DFT results

Calculations on an In atom (with a share of the trapped electrons; neighbours O at 2.10, 2.16 and 2.29 Å; nearest metal Ga at 2.80 Å; 1.72 Å from the defect) at an O vacancy holding one H (charge -1; as H on metal; the missing O was bonded to 1 In, 1 Ga and 1 Zn; nearest metals In at 1.7 Å, Ga at 1.8 Å, Zn at 2.1 Å, Zn at 2.8 Å and Ga at 3.1 Å) in a-InGaZnO4 cooled at a rate of 3 × 10¹² K/s with HSE06 on r2SCAN geometries (remark: such values missed their lab check, which had only other elements; a learned potential made the glass; metals trap two of the electrons, and in HSE06 such forms are almost never as stable as charge +1) yield a quadrupole coupling C_Q of ¹¹⁵In of -325 MHz and a field-gradient asymmetry η of 0.38.
Calculations on an In atom (bonded to 5 O; to 6 O without the defect; 2.30 Å from the defect) at an O vacancy (charge +2; the missing O was bonded to 1 In and 2 Ga; nearest metals Ga at 2.2 Å, In at 2.3 Å, Ga at 2.4 Å, Ga at 3.4 Å and Zn at 3.5 Å) in amorphous In-Ga-Zn oxide (In:Ga:Zn = 2:3:1) with LAK on r2SCAN geometries (remark: such values missed their lab check, which had only other elements; a learned potential made the glass) yield a quadrupole coupling C_Q of ¹¹⁵In of 290 MHz.
Calculations on an In atom (bonded to 5 O; 3.15 Å from the defect) at interstitial H (charge +1; as a hydroxyl; nearest metals In at 2.5 Å, In at 2.6 Å, In at 2.8 Å, In at 2.9 Å and In at 2.9 Å) in amorphous In-Ga-Zn oxide (In:Ga:Zn = 10:1:1) with r²SCAN (remark: such values missed their lab check, which had only other elements; a learned potential made the glass; the structure isn't a minimum in HSE06; includes a lasting rearrangement of the glass) yield a quadrupole coupling C_Q of ¹¹⁵In of 162 MHz and a field-gradient asymmetry η of 0.58.
Calculations on an In atom (bonded to 5 O at 2.07 to 2.33 Å) in amorphous In-Ga-Zn oxide (In:Ga:Zn = 2:2:1) (defect-free, quenched sample 6) with r²SCAN (remark: such values missed their lab check, which had only other elements; a learned potential made the glass) yield a quadrupole coupling C_Q of ¹¹⁵In of -73 MHz and a field-gradient asymmetry η of 0.81.
With LAK on r2SCAN geometries, we obtain for an In atom (bonded to 6 O; 2.62 Å from the defect) at interstitial H (charge -1; as H on metal; nearest metals Zn at 1.5 Å, In at 2.2 Å, Zn at 2.5 Å, In at 2.6 Å and Zn at 2.8 Å) in a-InZnO (In:Zn = 1:2) (remark: such values missed their lab check, which had only other elements; a learned potential made the glass; usually not the lowest form at this charge; includes a lasting rearrangement of the glass) a quadrupole coupling C_Q of ¹¹⁵In of -297 MHz.
With HSE06 on r2SCAN geometries, we obtain for an In atom (bonded to 6 O; 3.31 Å from the defect) at an O vacancy holding two H (charge 0; as two H on metals; the missing O was bonded to 2 In, 1 Ga and 1 Zn; nearest metals Zn at 1.9 Å, In at 2.2 Å, Ga at 2.3 Å, In at 2.6 Å and Zn at 3.1 Å) in amorphous In-Ga-Zn oxide (In:Ga:Zn = 2:1:2) (remark: such values missed their lab check, which had only other elements; a learned potential made the glass; includes a lasting rearrangement of the glass) a quadrupole coupling C_Q of ¹¹⁵In of -146 MHz.
With HSE06 on r2SCAN geometries, we obtain for an In atom (bonded to 5 O at 2.05 to 2.22 Å) in amorphous indium gallium zinc oxide with an atomic ratio of In:Ga:Zn = 2:1:1 (defect-free quenched configuration #7) (remark: such values missed their lab check, which had only other elements; a learned potential made the glass) a quadrupole coupling C_Q of ¹¹⁵In of -179 MHz.
With LAK on r2SCAN geometries, we obtain for an In atom (bonded to 6 O; 2.58 Å from the defect) at an O vacancy holding two H (charge +2; as one H on metal and a hydroxyl; the missing O was bonded to 3 In and 1 Zn; nearest metals In at 2.0 Å, Zn at 2.1 Å, In at 2.3 Å, In at 2.7 Å and Ga at 3.1 Å) in amorphous indium gallium zinc oxide with an atomic ratio of In:Ga:Zn = 4:2:3 (remark: such values missed their lab check, which had only other elements; a learned potential made the glass) a quadrupole coupling C_Q of ¹¹⁵In of 272 MHz.
With r2SCAN with semicore states, we obtain for an In atom (bonded to 6 O at 2.12 to 2.32 Å) in a-InGaO (In:Ga = 3:1) (defect-free quenched configuration #2) (remark: such values missed their lab check, which had only other elements; a learned potential made the glass) a quadrupole coupling C_Q of ¹¹⁵In of -202 MHz.
Calculations on an In atom (bonded to 6 O; to 5 O without the defect; 3.82 Å from the defect) at an O vacancy (charge 0; the missing O was bonded to 1 Ga and 3 Zn; nearest metals Zn at 1.4 Å, Zn at 1.6 Å, Zn at 2.0 Å, Ga at 2.5 Å and Zn at 2.9 Å) in amorphous indium gallium zinc oxide with an atomic ratio of In:Ga:Zn = 1:3:6 with LAK on r2SCAN geometries (remark: such values missed their lab check, which had only other elements; a learned potential made the glass) yield a quadrupole coupling C_Q of ¹¹⁵In of 208 MHz.
Calculations on an In atom (bonded to 5 O; 3.90 Å from the defect) at an O vacancy holding one H (charge +1; as H on metal; the missing O was bonded to 4 In; nearest metals In at 2.1 Å, In at 2.2 Å, In at 2.6 Å, In at 3.0 Å and In at 3.5 Å) in a-InZnO (In:Zn = 2:1) with HSE06 on r2SCAN geometries (remark: such values missed their lab check, which had only other elements; a learned potential made the glass) yield a quadrupole coupling C_Q of ¹¹⁵In of -120 MHz.
With r²SCAN, we obtain for an In atom (bonded to 6 O; to 5 O without the defect; 2.99 Å from the defect) at interstitial H (charge -1; as H on metal; nearest metals In at 1.8 Å, In at 2.0 Å, In at 2.9 Å, In at 3.0 Å and Ga at 3.0 Å) in amorphous indium gallium zinc oxide with an atomic ratio of In:Ga:Zn = 4:1:1 (remark: such values missed their lab check, which had only other elements; a learned potential made the glass; usually not the lowest form at this charge) a quadrupole coupling C_Q of ¹¹⁵In of 245 MHz and a field-gradient asymmetry η of 0.49.
With r²SCAN, we obtain for an In atom (bonded to 6 O; 2.73 Å from the defect) at an O vacancy holding two H (charge +2; as one H on metal and a hydroxyl; the missing O was bonded to 2 In, 1 Ga and 1 Zn; nearest metals In at 2.0 Å, In at 2.2 Å, Ga at 2.2 Å, Zn at 2.9 Å and Ga at 3.4 Å) in amorphous In-Ga-Zn oxide (In:Ga:Zn = 3:1:2) (remark: such values missed their lab check, which had only other elements; a learned potential made the glass) a quadrupole coupling C_Q of ¹¹⁵In of -166 MHz and a field-gradient asymmetry η of 0.34.
With HSE06 on r2SCAN geometries, we obtain for an In atom (bonded to 6 O at 2.08 to 2.46 Å) in amorphous indium gallium zinc oxide with an atomic ratio of In:Ga:Zn = 5:1:6 (defect-free quenched configuration #4) (remark: such values missed their lab check, which had only other elements; a learned potential made the glass) a quadrupole coupling C_Q of ¹¹⁵In of -172 MHz.
With HSE06 on r2SCAN geometries, we obtain for an In atom (bonded to 5 O and 1 H; to 5 O without the defect; 2.21 Å from the defect) at an O vacancy holding one H (charge +1; as H on metal; the missing O was bonded to 4 In; nearest metals In at 2.0 Å, In at 2.5 Å, In at 2.6 Å, In at 3.0 Å and In at 3.7 Å) in amorphous In2O3 (remark: such values missed their lab check, which had only other elements; a learned potential made the glass) a quadrupole coupling C_Q of ¹¹⁵In of 334 MHz.
Calculations on an In atom (bonded to 5 O; 3.63 Å from the defect) at interstitial H (charge -1; as a hydroxyl; nearest metals Ga at 2.5 Å, Zn at 2.8 Å, In at 2.9 Å, Ga at 3.0 Å and Zn at 3.3 Å) in amorphous indium gallium zinc oxide with an atomic ratio of In:Ga:Zn = 1:1:2 with r²SCAN (remark: such values missed their lab check, which had only other elements; a learned potential made the glass; metals trap two of the electrons, and in HSE06 such forms are almost never as stable as charge +1; includes a lasting rearrangement of the glass) yield a quadrupole coupling C_Q of ¹¹⁵In of 369 MHz and a field-gradient asymmetry η of 0.33.